{"formula": "Ni2Al3", "sg": "P-3m1", "case": "free-standing 1.19 nm diameter [0001] nanowire, 40 atoms per repeat, as Al24Ni16", "xc": "r2SCAN", "N_broken/N_bulk for bonds no longer than 2.91 Å in the ideal cut [%]": 20, "share of atoms with fewer nearest neighbours than in the bulk (ideal cut) [%]": 60}
{"formula": "OsSi", "sg": "Pm-3m", "case": "free-standing [100] nanowire (d = 0.57 nm), modeled as a periodic Os3Si3 cell of 6 atoms", "xc": "r2SCAN", "N_broken/N_bulk for bonds no longer than 3.05 Å in the ideal cut [%]": 43, "share of atoms with fewer nearest neighbours than in the bulk (ideal cut) [%]": 100}
{"formula": "AlOs", "sg": "Pm-3m", "case": "free-standing [100] nanowire (d = 0.83 nm), modeled as a periodic Al6Os6 cell of 12 atoms", "xc": "r2SCAN", "N_broken/N_bulk for bonds no longer than 3.12 Å in the ideal cut [%]": 31, "share of atoms with fewer nearest neighbours than in the bulk (ideal cut) [%]": 83}